formula & space group & method & result \\
\hline
tetragonal NaICl4 & I4/mcm, #140 & DFT-r2SCAN & net magnetization 0.00 μ_B/atom \\
Ca3Sc2Zr3O12 & Ia-3d & DFT-r2SCAN & calculated band-gap energy 4.91 eV \\